Calculated properties

Nb2V4W5 (P-1) by r2SCAN meta-GGA => CIELAB lightness L* 80, CIE a* 0.00, b* 2, CIE 1976 a,b chroma 2